crystal	symmetry	functional	energy at which direct absorption first reaches 1 per micrometre [eV]	theoretical absorption edge offset above Eg [eV]	energy at which direct absorption first reaches 10 per micrometre [eV]	direct absorption coefficient at 589 nm [per μm]	ideal PCE at 0.5 μm absorber thickness (direct transitions only) [%]
BaLa5Cr5TiO18	P3	r2SCAN+U shifted to the HSE06 gap	4.09	0.45	4.37	0.00	0.0
Ni(IO3)2·2H2O	Pbca	r2SCAN+rVV10 shifted to the HSE06 gap	4.25	0.43	5.15	0.00	0.0
xenotime-type LuPO4	-	r2SCAN shifted to the HSE06 gap	8.47	0.44	8.55	0.00	0.0
KAmHfZrO6	Cm	r2SCAN shifted to the HSE06 gap	3.26	0.00	6.20	0.00	1.9
BaB2S6	Cmce	r2SCAN shifted to the HSE06 gap	3.85	0.25	4.37	0.00	0.3
lead bismuth oxide PbBi2O4	C2/m	r2SCAN+rVV10 shifted to the HSE06 gap	2.95	0.07	3.68	0.00	5.0
åkermanite-type Sr2CoSi2O7	-	r2SCAN+U shifted to the HSE06 gap	4.95	0.43	6.79	0.00	0.0
Rb2CuV2O4(PO4)2	P2_1/c	r2SCAN shifted to the HSE06 gap	4.36	0.21	5.00	0.00	0.0
cadmium rhodium fluoride CdRhF5	C2/c	r2SCAN shifted to the HSE06 gap	3.83	0.67	4.07	0.00	0.4
NaTaTeO6	P-31c	r2SCAN shifted to the HSE06 gap	4.78	0.56	5.37	0.00	0.0
Rb2NaPdF6	I4/mmm	r2SCAN shifted to the HSE06 gap	3.30	0.61	3.51	0.00	1.8
C9H14BrN	P2_1	r2SCAN+rVV10 shifted to the HSE06 gap	5.22	0.12	5.51	0.00	0.0